{"formula": "m-Hf0.5Zr0.5O2 (001) slab in vacuum (P21/c, 6 cation layers)", "case": "Hf and Zr in alternate planes, 2×1 cell, bare, doped with 1 La for Hf and 1 interstitial H per 53 Å² cell, dopants in the outermost cation layer at the face with the lower vacuum level before doping", "xc": "one-shot HSE06 on r²SCAN+rVV10 orbitals and geometries", "remark": "the same calculation in r2SCAN+rVV10 missed its lab check", "dopant segregation energy (mid-film reference, negative when segregation is favored) [eV per La]": -2.643}